Relaxed structures from a DFT study of an adlayer of atomic Cl on Al/Cu-terminated η2-CuAl(001) (axes b < c < a)

They can include metastable forms and reference structures, such as a clean host or a free molecule. Learned potentials proposed many of the starting structures, and made any amorphous part.

A slab (Al60ClCu55), relaxed in rev-vdW-DF2 with the first 80 atoms held:
116
Lattice="11.861 0 0 -5.7262 10.3872 0 0 0 27.5" pbc="T T F"
Al 3.222 1.439 6
Cu 5.719 1.651 6.026
Al -0.295 3.516 6
Cu 2.202 3.728 6.026
Al 8.048 5.594 6
Cu -1.315 5.806 6.026
Al 4.531 7.671 6
Cu 7.028 7.883 6.026
Al 1.013 9.749 6
Cu 3.511 9.961 6.026
Al 8.217 1.863 6.053
Al 4.699 3.94 6.053
Al 1.182 6.018 6.053
Al -2.335 8.095 6.053
Al 6.008 10.173 6.053
Cu 1.074 1.818 7.314
Cu 9.417 3.895 7.314
Cu 5.9 5.973 7.314
Cu 2.382 8.05 7.314
Cu -1.135 10.128 7.314
Cu 10.333 1.429 7.399
Cu 6.815 3.507 7.399
Cu 3.298 5.584 7.399
Cu -0.219 7.662 7.399
Cu -3.737 9.739 7.399
Al 5.745 1.694 8.638
Al 2.228 3.772 8.638
Al -1.29 5.849 8.638
Al 7.054 7.926 8.638
Al 3.536 10.004 8.638
Al 2.954 0.985 8.86
Al -0.563 3.063 8.86
Al 7.78 5.14 8.86
Al 4.263 7.217 8.86
Al 0.745 9.295 8.86
Al 0.163 0.276 9.083
Al 8.507 2.353 9.083
Al 4.989 4.431 9.083
Al 1.472 6.508 9.083
Al -2.046 8.586 9.083
Cu 7.436 0.541 10.321
Cu 3.919 2.618 10.321
Cu 0.401 4.696 10.321
Cu -3.116 6.773 10.321
Cu 5.227 8.851 10.321
Cu 4.834 0.152 10.406
Cu 1.317 2.229 10.406
Cu -2.201 4.307 10.406
Cu 6.143 6.384 10.406
Cu 2.625 8.462 10.406
Al 9.552 0.107 11.668
Cu 0.189 0.319 11.694
Al 2.686 0.531 11.72
Al 6.035 2.185 11.668
Cu 8.532 2.397 11.694
Al -0.832 2.608 11.72
Al 2.517 4.262 11.668
Cu 5.015 4.474 11.694
Al 7.512 4.686 11.72
Al -1 6.34 11.668
Cu 1.497 6.551 11.694
Al 3.995 6.763 11.72
Al -4.518 8.417 11.668
Cu -2.02 8.629 11.694
Al 0.477 8.841 11.72
Cu 7.404 0.486 12.982
Cu 3.886 2.564 12.982
Cu 0.369 4.641 12.982
Cu -3.148 6.718 12.982
Cu 5.195 8.796 12.982
Cu 4.802 0.097 13.067
Cu 1.284 2.175 13.067
Cu -2.233 4.252 13.067
Cu 6.111 6.33 13.067
Cu 2.593 8.407 13.067
Al 0.214 0.362 14.305
Al 8.557 2.44 14.305
Al 5.04 4.517 14.305
Al 1.523 6.595 14.305
Al -1.995 8.672 14.305
Al 5.78 1.76 14.532
Al 2.266 3.836 14.529
Al -1.249 5.912 14.532
Al 7.104 7.995 14.529
Al 3.572 10.081 14.529
Al 2.98 1.029 14.747
Al -0.538 3.106 14.747
Al 4.289 7.263 14.749
Al 7.81 5.194 14.761
Al 0.778 9.348 14.761
Cu 10.296 1.269 16.084
Cu 6.736 3.366 16.073
Cu 3.214 5.441 16.073
Cu -0.303 7.524 16.073
Cu 5.475 9.268 16.115
Cu -3.858 9.628 16.084
Cu 7.7 0.976 16.179
Cu 4.171 3.056 16.177
Cu 0.664 5.128 16.176
Cu -2.862 7.214 16.18
Al 8.939 3.049 17.112
Al 5.415 5.152 17.115
Al 1.899 7.229 17.115
Al -1.644 9.299 17.112
Cu 3.028 1.126 17.236
Cu -0.474 3.195 17.236
Al 5.506 1.305 17.297
Al 1.951 3.303 17.258
Cu 7.875 5.296 17.265
Al -1.514 5.451 17.297
Cu 4.356 7.374 17.254
Al 6.827 7.564 17.315
Cu 0.837 9.452 17.265
Al 3.33 9.63 17.315
Al 0.491 0.83 17.55
Cl 0.139 0.233 19.616

A slab (Al60ClCu55), relaxed in rev-vdW-DF2 with the first 80 atoms held:
116
Lattice="11.861 0 0 -5.7262 10.3872 0 0 0 27.5" pbc="T T F"
Al 3.222 1.439 6
Cu 5.719 1.651 6.026
Al -0.295 3.516 6
Cu 2.202 3.728 6.026
Al 8.048 5.594 6
Cu -1.315 5.806 6.026
Al 4.531 7.671 6
Cu 7.028 7.883 6.026
Al 1.013 9.749 6
Cu 3.511 9.961 6.026
Al 8.217 1.863 6.053
Al 4.699 3.94 6.053
Al 1.182 6.018 6.053
Al -2.335 8.095 6.053
Al 6.008 10.173 6.053
Cu 1.074 1.818 7.314
Cu 9.417 3.895 7.314
Cu 5.9 5.973 7.314
Cu 2.382 8.05 7.314
Cu -1.135 10.128 7.314
Cu 10.333 1.429 7.399
Cu 6.815 3.507 7.399
Cu 3.298 5.584 7.399
Cu -0.219 7.662 7.399
Cu -3.737 9.739 7.399
Al 5.745 1.694 8.638
Al 2.228 3.772 8.638
Al -1.29 5.849 8.638
Al 7.054 7.926 8.638
Al 3.536 10.004 8.638
Al 2.954 0.985 8.86
Al -0.563 3.063 8.86
Al 7.78 5.14 8.86
Al 4.263 7.217 8.86
Al 0.745 9.295 8.86
Al 0.163 0.276 9.083
Al 8.507 2.353 9.083
Al 4.989 4.431 9.083
Al 1.472 6.508 9.083
Al -2.046 8.586 9.083
Cu 7.436 0.541 10.321
Cu 3.919 2.618 10.321
Cu 0.401 4.696 10.321
Cu -3.116 6.773 10.321
Cu 5.227 8.851 10.321
Cu 4.834 0.152 10.406
Cu 1.317 2.229 10.406
Cu -2.201 4.307 10.406
Cu 6.143 6.384 10.406
Cu 2.625 8.462 10.406
Al 9.552 0.107 11.668
Cu 0.189 0.319 11.694
Al 2.686 0.531 11.72
Al 6.035 2.185 11.668
Cu 8.532 2.397 11.694
Al -0.832 2.608 11.72
Al 2.517 4.262 11.668
Cu 5.015 4.474 11.694
Al 7.512 4.686 11.72
Al -1 6.34 11.668
Cu 1.497 6.551 11.694
Al 3.995 6.763 11.72
Al -4.518 8.417 11.668
Cu -2.02 8.629 11.694
Al 0.477 8.841 11.72
Cu 7.404 0.486 12.982
Cu 3.886 2.564 12.982
Cu 0.369 4.641 12.982
Cu -3.148 6.718 12.982
Cu 5.195 8.796 12.982
Cu 4.802 0.097 13.067
Cu 1.284 2.175 13.067
Cu -2.233 4.252 13.067
Cu 6.111 6.33 13.067
Cu 2.593 8.407 13.067
Al 0.214 0.362 14.305
Al 8.557 2.44 14.305
Al 5.04 4.517 14.305
Al 1.523 6.595 14.305
Al -1.995 8.672 14.305
Al 5.81 1.759 14.519
Al -1.246 5.915 14.534
Al 7.092 7.987 14.539
Al 3.581 10.072 14.541
Al 2.221 3.82 14.562
Al 2.991 0.998 14.72
Al 4.296 7.281 14.728
Al -0.55 3.133 14.776
Al 7.806 5.184 14.773
Al 0.776 9.343 14.761
Cu 4.144 3.009 16.02
Cu 3.241 5.461 15.971
Cu 10.271 1.299 16.09
Cu 6.685 3.382 16.121
Cu -0.309 7.519 16.077
Cu -3.823 9.6 16.071
Cu 7.703 0.987 16.187
Cu 0.702 5.134 16.24
Cu -2.881 7.194 16.195
Cu 5.498 9.294 16.186
Al 0.628 1.037 17.123
Al 8.94 3.077 17.112
Al 1.905 7.218 17.101
Al -1.628 9.308 17.111
Cu 3.051 1.153 17.216
Cu 4.348 7.358 17.217
Al 5.505 1.327 17.282
Cu -0.405 3.239 17.297
Cu 7.806 5.266 17.296
Al -1.531 5.455 17.301
Al 6.773 7.472 17.288
Cu 0.837 9.454 17.258
Al 3.315 9.611 17.304
Al 5.227 4.995 17.421
Al 2.175 3.505 17.517
Cl 3.711 4.29 19.244

A slab (Al60Cl5Cu55), relaxed in rev-vdW-DF2 with the first 80 atoms held:
120
Lattice="11.861 0 0 -5.7262 10.3872 0 0 0 27.5" pbc="T T F"
Al 3.222 1.439 6
Cu 5.719 1.651 6.026
Al -0.295 3.516 6
Cu 2.202 3.728 6.026
Al 8.048 5.594 6
Cu -1.315 5.806 6.026
Al 4.531 7.671 6
Cu 7.028 7.883 6.026
Al 1.013 9.749 6
Cu 3.511 9.961 6.026
Al 8.217 1.863 6.053
Al 4.699 3.94 6.053
Al 1.182 6.018 6.053
Al -2.335 8.095 6.053
Al 6.008 10.173 6.053
Cu 1.074 1.818 7.314
Cu 9.417 3.895 7.314
Cu 5.9 5.973 7.314
Cu 2.382 8.05 7.314
Cu -1.135 10.128 7.314
Cu 10.333 1.429 7.399
Cu 6.815 3.507 7.399
Cu 3.298 5.584 7.399
Cu -0.219 7.662 7.399
Cu -3.737 9.739 7.399
Al 5.745 1.694 8.638
Al 2.228 3.772 8.638
Al -1.29 5.849 8.638
Al 7.054 7.926 8.638
Al 3.536 10.004 8.638
Al 2.954 0.985 8.86
Al -0.563 3.063 8.86
Al 7.78 5.14 8.86
Al 4.263 7.217 8.86
Al 0.745 9.295 8.86
Al 0.163 0.276 9.083
Al 8.507 2.353 9.083
Al 4.989 4.431 9.083
Al 1.472 6.508 9.083
Al -2.046 8.586 9.083
Cu 7.436 0.541 10.321
Cu 3.919 2.618 10.321
Cu 0.401 4.696 10.321
Cu -3.116 6.773 10.321
Cu 5.227 8.851 10.321
Cu 4.834 0.152 10.406
Cu 1.317 2.229 10.406
Cu -2.201 4.307 10.406
Cu 6.143 6.384 10.406
Cu 2.625 8.462 10.406
Al 9.552 0.107 11.668
Cu 0.189 0.319 11.694
Al 2.686 0.531 11.72
Al 6.035 2.185 11.668
Cu 8.532 2.397 11.694
Al -0.832 2.608 11.72
Al 2.517 4.262 11.668
Cu 5.015 4.474 11.694
Al 7.512 4.686 11.72
Al -1 6.34 11.668
Cu 1.497 6.551 11.694
Al 3.995 6.763 11.72
Al -4.518 8.417 11.668
Cu -2.02 8.629 11.694
Al 0.477 8.841 11.72
Cu 7.404 0.486 12.982
Cu 3.886 2.564 12.982
Cu 0.369 4.641 12.982
Cu -3.148 6.718 12.982
Cu 5.195 8.796 12.982
Cu 4.802 0.097 13.067
Cu 1.284 2.175 13.067
Cu -2.233 4.252 13.067
Cu 6.111 6.33 13.067
Cu 2.593 8.407 13.067
Al 0.214 0.362 14.305
Al 8.557 2.44 14.305
Al 5.04 4.517 14.305
Al 1.523 6.595 14.305
Al -1.995 8.672 14.305
Al 5.762 1.724 14.595
Al 2.245 3.801 14.595
Al -1.272 5.879 14.595
Al 7.071 7.956 14.595
Al 3.554 10.034 14.595
Al 2.971 1.014 14.696
Al -0.546 3.092 14.696
Al 7.797 5.169 14.696
Al 4.28 7.246 14.696
Al 0.762 9.324 14.696
Cu 10.26 1.305 16.024
Cu 6.742 3.382 16.024
Cu 3.225 5.46 16.024
Cu -0.293 7.537 16.024
Cu -3.81 9.615 16.024
Cu 7.696 0.981 16.154
Cu 4.179 3.059 16.155
Cu 0.661 5.136 16.154
Cu -2.856 7.213 16.154
Cu 5.487 9.291 16.154
Al 0.597 1.01 17.153
Cu 3.058 1.161 17.163
Al 8.94 3.088 17.153
Cu -0.459 3.239 17.163
Al 5.423 5.165 17.153
Cu 7.884 5.316 17.163
Al 1.905 7.242 17.153
Cu 4.367 7.394 17.163
Al -1.612 9.32 17.153
Cu 0.849 9.471 17.163
Al 5.591 1.433 17.595
Al 2.073 3.51 17.595
Al -1.444 5.588 17.595
Al 6.899 7.665 17.595
Al 3.382 9.742 17.595
Cl 9.519 0.055 19.58
Cl 6.005 2.131 19.579
Cl 2.484 4.21 19.58
Cl -1.031 6.286 19.58
Cl -4.55 8.363 19.579

A slab (Al60Cl5Cu55), relaxed in rev-vdW-DF2 with the first 80 atoms held:
120
Lattice="11.861 0 0 -5.7262 10.3872 0 0 0 27.5" pbc="T T F"
Al 3.222 1.439 6
Cu 5.719 1.651 6.026
Al -0.295 3.516 6
Cu 2.202 3.728 6.026
Al 8.048 5.594 6
Cu -1.315 5.806 6.026
Al 4.531 7.671 6
Cu 7.028 7.883 6.026
Al 1.013 9.749 6
Cu 3.511 9.961 6.026
Al 8.217 1.863 6.053
Al 4.699 3.94 6.053
Al 1.182 6.018 6.053
Al -2.335 8.095 6.053
Al 6.008 10.173 6.053
Cu 1.074 1.818 7.314
Cu 9.417 3.895 7.314
Cu 5.9 5.973 7.314
Cu 2.382 8.05 7.314
Cu -1.135 10.128 7.314
Cu 10.333 1.429 7.399
Cu 6.815 3.507 7.399
Cu 3.298 5.584 7.399
Cu -0.219 7.662 7.399
Cu -3.737 9.739 7.399
Al 5.745 1.694 8.638
Al 2.228 3.772 8.638
Al -1.29 5.849 8.638
Al 7.054 7.926 8.638
Al 3.536 10.004 8.638
Al 2.954 0.985 8.86
Al -0.563 3.063 8.86
Al 7.78 5.14 8.86
Al 4.263 7.217 8.86
Al 0.745 9.295 8.86
Al 0.163 0.276 9.083
Al 8.507 2.353 9.083
Al 4.989 4.431 9.083
Al 1.472 6.508 9.083
Al -2.046 8.586 9.083
Cu 7.436 0.541 10.321
Cu 3.919 2.618 10.321
Cu 0.401 4.696 10.321
Cu -3.116 6.773 10.321
Cu 5.227 8.851 10.321
Cu 4.834 0.152 10.406
Cu 1.317 2.229 10.406
Cu -2.201 4.307 10.406
Cu 6.143 6.384 10.406
Cu 2.625 8.462 10.406
Al 9.552 0.107 11.668
Cu 0.189 0.319 11.694
Al 2.686 0.531 11.72
Al 6.035 2.185 11.668
Cu 8.532 2.397 11.694
Al -0.832 2.608 11.72
Al 2.517 4.262 11.668
Cu 5.015 4.474 11.694
Al 7.512 4.686 11.72
Al -1 6.34 11.668
Cu 1.497 6.551 11.694
Al 3.995 6.763 11.72
Al -4.518 8.417 11.668
Cu -2.02 8.629 11.694
Al 0.477 8.841 11.72
Cu 7.404 0.486 12.982
Cu 3.886 2.564 12.982
Cu 0.369 4.641 12.982
Cu -3.148 6.718 12.982
Cu 5.195 8.796 12.982
Cu 4.802 0.097 13.067
Cu 1.284 2.175 13.067
Cu -2.233 4.252 13.067
Cu 6.111 6.33 13.067
Cu 2.593 8.407 13.067
Al 0.214 0.362 14.305
Al 8.557 2.44 14.305
Al 5.04 4.517 14.305
Al 1.523 6.595 14.305
Al -1.995 8.672 14.305
Al 5.791 1.723 14.576
Al 2.233 3.811 14.567
Al -1.268 5.874 14.598
Al 7.066 7.944 14.607
Al 3.559 10.037 14.599
Al 2.969 1.007 14.689
Al -0.532 3.099 14.723
Al 7.792 5.159 14.715
Al 4.282 7.252 14.669
Al 0.756 9.316 14.691
Cu 3.236 5.47 15.946
Cu 10.267 1.318 16.044
Cu 4.169 3.003 16.05
Cu -0.305 7.529 16.032
Cu -3.81 9.614 16.02
Cu 6.691 3.388 16.076
Cu 5.49 9.292 16.146
Cu 7.709 0.984 16.154
Cu 0.677 5.149 16.201
Cu -2.884 7.189 16.163
Al 8.938 3.132 17.132
Al 1.939 7.255 17.104
Cu 4.407 7.36 17.119
Al -1.614 9.313 17.148
Cu 0.863 9.457 17.148
Al 0.6 0.999 17.169
Cu 3.057 1.153 17.167
Cu -0.423 3.248 17.217
Cu 7.744 5.33 17.198
Al 5.209 5.007 17.446
Al 2.163 3.531 17.518
Al 5.593 1.4 17.567
Al -1.496 5.581 17.591
Al 6.875 7.671 17.621
Al 3.396 9.721 17.585
Cl 3.572 4.39 19.207
Cl 6.097 1.919 19.59
Cl -1.068 6.243 19.591
Cl -4.527 8.44 19.576
Cl 3.836 10.372 19.581

A slab (Al60Cl5Cu55), relaxed in rev-vdW-DF2 with the first 80 atoms held:
120
Lattice="11.861 0 0 -5.7262 10.3872 0 0 0 27.5" pbc="T T F"
Al 3.222 1.439 6
Cu 5.719 1.651 6.026
Al -0.295 3.516 6
Cu 2.202 3.728 6.026
Al 8.048 5.594 6
Cu -1.315 5.806 6.026
Al 4.531 7.671 6
Cu 7.028 7.883 6.026
Al 1.013 9.749 6
Cu 3.511 9.961 6.026
Al 8.217 1.863 6.053
Al 4.699 3.94 6.053
Al 1.182 6.018 6.053
Al -2.335 8.095 6.053
Al 6.008 10.173 6.053
Cu 1.074 1.818 7.314
Cu 9.417 3.895 7.314
Cu 5.9 5.973 7.314
Cu 2.382 8.05 7.314
Cu -1.135 10.128 7.314
Cu 10.333 1.429 7.399
Cu 6.815 3.507 7.399
Cu 3.298 5.584 7.399
Cu -0.219 7.662 7.399
Cu -3.737 9.739 7.399
Al 5.745 1.694 8.638
Al 2.228 3.772 8.638
Al -1.29 5.849 8.638
Al 7.054 7.926 8.638
Al 3.536 10.004 8.638
Al 2.954 0.985 8.86
Al -0.563 3.063 8.86
Al 7.78 5.14 8.86
Al 4.263 7.217 8.86
Al 0.745 9.295 8.86
Al 0.163 0.276 9.083
Al 8.507 2.353 9.083
Al 4.989 4.431 9.083
Al 1.472 6.508 9.083
Al -2.046 8.586 9.083
Cu 7.436 0.541 10.321
Cu 3.919 2.618 10.321
Cu 0.401 4.696 10.321
Cu -3.116 6.773 10.321
Cu 5.227 8.851 10.321
Cu 4.834 0.152 10.406
Cu 1.317 2.229 10.406
Cu -2.201 4.307 10.406
Cu 6.143 6.384 10.406
Cu 2.625 8.462 10.406
Al 9.552 0.107 11.668
Cu 0.189 0.319 11.694
Al 2.686 0.531 11.72
Al 6.035 2.185 11.668
Cu 8.532 2.397 11.694
Al -0.832 2.608 11.72
Al 2.517 4.262 11.668
Cu 5.015 4.474 11.694
Al 7.512 4.686 11.72
Al -1 6.34 11.668
Cu 1.497 6.551 11.694
Al 3.995 6.763 11.72
Al -4.518 8.417 11.668
Cu -2.02 8.629 11.694
Al 0.477 8.841 11.72
Cu 7.404 0.486 12.982
Cu 3.886 2.564 12.982
Cu 0.369 4.641 12.982
Cu -3.148 6.718 12.982
Cu 5.195 8.796 12.982
Cu 4.802 0.097 13.067
Cu 1.284 2.175 13.067
Cu -2.233 4.252 13.067
Cu 6.111 6.33 13.067
Cu 2.593 8.407 13.067
Al 0.214 0.362 14.305
Al 8.557 2.44 14.305
Al 5.04 4.517 14.305
Al 1.523 6.595 14.305
Al -1.995 8.672 14.305
Al 5.786 1.764 14.51
Al 2.269 3.842 14.51
Al -1.248 5.919 14.509
Al 7.095 7.996 14.51
Al 3.578 10.074 14.51
Al 2.964 1.002 14.713
Al -0.553 3.08 14.713
Al 7.791 5.157 14.714
Al 4.273 7.235 14.713
Al 0.756 9.312 14.713
Cu 7.66 0.92 16.076
Cu 10.239 1.27 16.069
Cu 4.142 2.997 16.076
Cu 6.722 3.348 16.069
Cu 0.625 5.074 16.076
Cu 3.204 5.425 16.069
Cu -2.893 7.152 16.076
Cu -0.313 7.502 16.069
Cu 5.451 9.229 16.076
Cu -3.83 9.58 16.069
Cu 3.008 1.076 17.185
Cu -0.51 3.153 17.185
Cu 7.834 5.231 17.185
Cu 4.316 7.308 17.185
Cu 0.799 9.386 17.185
Al 5.475 1.237 17.265
Al 1.957 3.314 17.265
Al -1.56 5.391 17.265
Al 6.783 7.469 17.265
Al 3.266 9.547 17.265
Al 0.454 0.769 17.527
Al 8.798 2.847 17.527
Al 5.28 4.924 17.527
Al 1.763 7.001 17.527
Al -1.754 9.079 17.528
Cl 0.064 0.11 19.538
Cl 8.412 2.194 19.541
Cl 4.892 4.269 19.54
Cl 1.375 6.345 19.54
Cl -2.141 8.426 19.541

A slab (Al60Cl5Cu55), relaxed in rev-vdW-DF2 with the first 80 atoms held:
120
Lattice="11.861 0 0 -5.7262 10.3872 0 0 0 27.5" pbc="T T F"
Al 3.222 1.439 6
Cu 5.719 1.651 6.026
Al -0.295 3.516 6
Cu 2.202 3.728 6.026
Al 8.048 5.594 6
Cu -1.315 5.806 6.026
Al 4.531 7.671 6
Cu 7.028 7.883 6.026
Al 1.013 9.749 6
Cu 3.511 9.961 6.026
Al 8.217 1.863 6.053
Al 4.699 3.94 6.053
Al 1.182 6.018 6.053
Al -2.335 8.095 6.053
Al 6.008 10.173 6.053
Cu 1.074 1.818 7.314
Cu 9.417 3.895 7.314
Cu 5.9 5.973 7.314
Cu 2.382 8.05 7.314
Cu -1.135 10.128 7.314
Cu 10.333 1.429 7.399
Cu 6.815 3.507 7.399
Cu 3.298 5.584 7.399
Cu -0.219 7.662 7.399
Cu -3.737 9.739 7.399
Al 5.745 1.694 8.638
Al 2.228 3.772 8.638
Al -1.29 5.849 8.638
Al 7.054 7.926 8.638
Al 3.536 10.004 8.638
Al 2.954 0.985 8.86
Al -0.563 3.063 8.86
Al 7.78 5.14 8.86
Al 4.263 7.217 8.86
Al 0.745 9.295 8.86
Al 0.163 0.276 9.083
Al 8.507 2.353 9.083
Al 4.989 4.431 9.083
Al 1.472 6.508 9.083
Al -2.046 8.586 9.083
Cu 7.436 0.541 10.321
Cu 3.919 2.618 10.321
Cu 0.401 4.696 10.321
Cu -3.116 6.773 10.321
Cu 5.227 8.851 10.321
Cu 4.834 0.152 10.406
Cu 1.317 2.229 10.406
Cu -2.201 4.307 10.406
Cu 6.143 6.384 10.406
Cu 2.625 8.462 10.406
Al 9.552 0.107 11.668
Cu 0.189 0.319 11.694
Al 2.686 0.531 11.72
Al 6.035 2.185 11.668
Cu 8.532 2.397 11.694
Al -0.832 2.608 11.72
Al 2.517 4.262 11.668
Cu 5.015 4.474 11.694
Al 7.512 4.686 11.72
Al -1 6.34 11.668
Cu 1.497 6.551 11.694
Al 3.995 6.763 11.72
Al -4.518 8.417 11.668
Cu -2.02 8.629 11.694
Al 0.477 8.841 11.72
Cu 7.404 0.486 12.982
Cu 3.886 2.564 12.982
Cu 0.369 4.641 12.982
Cu -3.148 6.718 12.982
Cu 5.195 8.796 12.982
Cu 4.802 0.097 13.067
Cu 1.284 2.175 13.067
Cu -2.233 4.252 13.067
Cu 6.111 6.33 13.067
Cu 2.593 8.407 13.067
Al 0.214 0.362 14.305
Al 8.557 2.44 14.305
Al 5.04 4.517 14.305
Al 1.523 6.595 14.305
Al -1.995 8.672 14.305
Al 7.096 7.997 14.528
Al 5.756 1.723 14.594
Al 2.235 3.791 14.601
Al -1.274 5.873 14.592
Al 3.559 10.049 14.584
Al 2.962 0.999 14.675
Al -0.56 3.077 14.694
Al 7.778 5.199 14.72
Al 4.304 7.247 14.714
Al 0.766 9.314 14.689
Cu 6.757 3.376 16.027
Cu 3.223 5.46 16.016
Cu -0.303 7.531 16.021
Cu -3.838 9.627 16.028
Cu 7.692 0.977 16.137
Cu 10.297 1.264 16.078
Cu 4.177 3.06 16.134
Cu 0.659 5.123 16.146
Cu 5.458 9.28 16.136
Cu -2.847 7.203 16.166
Cu 3.031 1.179 17.114
Al 8.98 3.066 17.145
Al 1.888 7.238 17.146
Al -1.638 9.337 17.13
Cu 0.808 9.479 17.146
Cu -0.393 3.171 17.154
Al 5.396 5.112 17.167
Cu 7.894 5.293 17.203
Cu 4.35 7.378 17.199
Al 6.844 7.586 17.338
Al 0.555 0.853 17.532
Al 5.574 1.44 17.58
Al 2.072 3.491 17.606
Al -1.42 5.533 17.577
Al 3.336 9.724 17.575
Cl 0.718 0.012 19.52
Cl 2.543 4.292 19.546
Cl 5.916 2.185 19.561
Cl -1.075 6.264 19.567
Cl 3.342 10.324 19.626

A slab (Al60Cl7Cu55), relaxed in rev-vdW-DF2 with the first 80 atoms held:
122
Lattice="11.861 0 0 -5.7262 10.3872 0 0 0 27.5" pbc="T T F"
Al 3.222 1.439 6
Cu 5.719 1.651 6.026
Al -0.295 3.516 6
Cu 2.202 3.728 6.026
Al 8.048 5.594 6
Cu -1.315 5.806 6.026
Al 4.531 7.671 6
Cu 7.028 7.883 6.026
Al 1.013 9.749 6
Cu 3.511 9.961 6.026
Al 8.217 1.863 6.053
Al 4.699 3.94 6.053
Al 1.182 6.018 6.053
Al -2.335 8.095 6.053
Al 6.008 10.173 6.053
Cu 1.074 1.818 7.314
Cu 9.417 3.895 7.314
Cu 5.9 5.973 7.314
Cu 2.382 8.05 7.314
Cu -1.135 10.128 7.314
Cu 10.333 1.429 7.399
Cu 6.815 3.507 7.399
Cu 3.298 5.584 7.399
Cu -0.219 7.662 7.399
Cu -3.737 9.739 7.399
Al 5.745 1.694 8.638
Al 2.228 3.772 8.638
Al -1.29 5.849 8.638
Al 7.054 7.926 8.638
Al 3.536 10.004 8.638
Al 2.954 0.985 8.86
Al -0.563 3.063 8.86
Al 7.78 5.14 8.86
Al 4.263 7.217 8.86
Al 0.745 9.295 8.86
Al 0.163 0.276 9.083
Al 8.507 2.353 9.083
Al 4.989 4.431 9.083
Al 1.472 6.508 9.083
Al -2.046 8.586 9.083
Cu 7.436 0.541 10.321
Cu 3.919 2.618 10.321
Cu 0.401 4.696 10.321
Cu -3.116 6.773 10.321
Cu 5.227 8.851 10.321
Cu 4.834 0.152 10.406
Cu 1.317 2.229 10.406
Cu -2.201 4.307 10.406
Cu 6.143 6.384 10.406
Cu 2.625 8.462 10.406
Al 9.552 0.107 11.668
Cu 0.189 0.319 11.694
Al 2.686 0.531 11.72
Al 6.035 2.185 11.668
Cu 8.532 2.397 11.694
Al -0.832 2.608 11.72
Al 2.517 4.262 11.668
Cu 5.015 4.474 11.694
Al 7.512 4.686 11.72
Al -1 6.34 11.668
Cu 1.497 6.551 11.694
Al 3.995 6.763 11.72
Al -4.518 8.417 11.668
Cu -2.02 8.629 11.694
Al 0.477 8.841 11.72
Cu 7.404 0.486 12.982
Cu 3.886 2.564 12.982
Cu 0.369 4.641 12.982
Cu -3.148 6.718 12.982
Cu 5.195 8.796 12.982
Cu 4.802 0.097 13.067
Cu 1.284 2.175 13.067
Cu -2.233 4.252 13.067
Cu 6.111 6.33 13.067
Cu 2.593 8.407 13.067
Al 0.214 0.362 14.305
Al 8.557 2.44 14.305
Al 5.04 4.517 14.305
Al 1.523 6.595 14.305
Al -1.995 8.672 14.305
Al 5.759 1.735 14.586
Al 2.26 3.827 14.584
Al -1.26 5.88 14.587
Al 7.061 7.943 14.585
Al 3.548 10.018 14.585
Al 2.965 1.026 14.693
Al -0.533 3.091 14.693
Al 7.795 5.142 14.68
Al 4.26 7.213 14.668
Al 0.741 9.309 14.68
Cu 10.243 1.303 15.993
Cu -3.803 9.598 15.993
Cu 7.681 0.968 16.11
Cu 6.68 3.394 16.064
Cu 3.217 5.446 16.095
Cu -2.86 7.194 16.111
Cu -0.251 7.487 16.065
Cu 5.483 9.283 16.102
Cu 4.16 3.047 16.175
Cu 0.662 5.114 16.177
Al 8.884 3.079 17.148
Cu 7.798 5.339 17.116
Cu 4.364 7.388 17.092
Al -1.591 9.266 17.148
Cu 0.913 9.405 17.117
Al 0.57 0.964 17.162
Cu 3.065 1.105 17.155
Cu -0.51 3.217 17.155
Al 5.312 5.063 17.535
Al 1.871 7.095 17.537
Al 5.588 1.377 17.559
Al 2.037 3.448 17.574
Al -1.49 5.558 17.56
Al 6.876 7.669 17.569
Al 3.397 9.723 17.57
Cl 9.685 0.148 19.475
Cl -4.541 8.552 19.474
Cl 6.092 1.538 19.619
Cl -1.589 6.082 19.619
Cl 2.047 3.428 19.701
Cl 5.267 4.98 19.659
Cl 1.832 6.996 19.661
